MGGAC run on AsCa2CsRbSb (P4mm) (remark: doubtful) finished: hole effective mass (harmonic mean over directions) = 3.470 m_e
DFT (LDA) run on In3ScO6 (R-3) finished: hole effective mass (harmonic mean over directions) = 2.109 m_e
DFT-r2SCAN run on stannite Ag2CdGeSe4 (I-42m) (remark: doubtful: the gap is so narrow that the bands may be inverted) finished: hole effective mass (harmonic mean over directions) = 0.139 m_e
DFT-r2SCAN run on SrGeSb2O8 (C2/m) (remark: doubtful) finished: hole effective mass (harmonic mean over directions) = 2.312 m_e
DFT (LDA) run on PbSe3TeZn3 (P3m1) finished: hole effective mass (harmonic mean over directions) = 0.300 m_e
MS0 run on HfO8SiZr2 (I-42m) finished: hole effective mass (harmonic mean over directions) = 2.102 m_e, enthalpy of mixing ΔH_mix from the I-42m end members Zr3SiO8 and Hf3SiO8 = 1.991 meV/atom
DFT-PBEsol run on Au2BiCl6Tl (R-3) finished: hole effective mass (harmonic mean over directions) = 1.748 m_e, highest Gamma-point phonon wavenumber of the calculated cell = 266.3 1/cm
DFT-r2SCAN run on BrCl11Cs4Sn4 (Pm) (remark: doubtful) finished: hole effective mass (harmonic mean over directions) = 2.978 m_e
DFT-r2SCAN run on Al5As2P3 (Imm2) finished: hole effective mass (harmonic mean over directions) = 0.371 m_e, isotropic shear modulus μ (Hill approximation) = 49.42 GPa, Young's modulus E in the Hill approximation = 124.2 GPa, Poisson's ratio (Voigt–Reuss–Hill average) = 0.257, empirical Vickers hardness estimate = 7.462 GPa
DFT (LDA) run on MgBiO3 (R-3) finished: hole effective mass (harmonic mean over directions) = 1.793 m_e
DFT-r2SCAN run on AlB2P2As (I-4m2) finished: hole effective mass (harmonic mean over directions) = 0.286 m_e
r2SCAN+D4 run on Al4CdP4Te (R3m) finished: hole effective mass (harmonic mean over directions) = 0.409 m_e
DFT-r2SCAN run on In6AlAs7 (I-4m2) finished: hole effective mass (harmonic mean over directions) = 0.069 m_e
r2SCAN+D3(BJ) run on GaSSbSe2 (R3m) (remark: doubtful) finished: hole effective mass (harmonic mean over directions) = 0.833 m_e
optB88-vdW run on Ga2O3S3Si2 (P1) finished: hole effective mass (harmonic mean over directions) = 1.490 m_e
DFT-r2SCAN run on AsO4Rb3 (P63) (remark: doubtful) finished: hole effective mass (harmonic mean over directions) = 7.428 m_e